Calculations on amorphous Zn56In24Si20 oxide with r2SCAN+rVV10 (remark: a learned potential made the glass; this method failed its lab check; its conductivities tend to be low) yield a κAF at room temperature of 0.685 W/m-K and an α(300 K) of 0.276 mm²/s.
With r2SCAN+rVV10, we obtain for amorphous Al79Ti14La7 oxide (remark: a learned potential made the glass; this method failed its lab check; its conductivities tend to be low) a κAF at room temperature of 1.32 W/m-K and an α(300 K) of 0.539 mm²/s.
Calculations on non-crystalline hafnium zirconium strontium oxide (Zr/(Hf+Zr+Sr) = 0.33, Sr/(Hf+Zr+Sr) = 0.07) with r2SCAN+rVV10 (remark: a learned potential made the glass; this method failed its lab check; its conductivities tend to be low) yield a κAF at room temperature of 0.846 W/m-K and an α(300 K) of 0.339 mm²/s.
With r2SCAN+rVV10, we obtain for non-crystalline Se-Ge (39 at.% Ge, balance Se) (remark: a learned potential made the glass; this method failed its lab check; its conductivities tend to be low) a κAF at room temperature of 0.176 W/m-K and an α(300 K) of 0.128 mm²/s.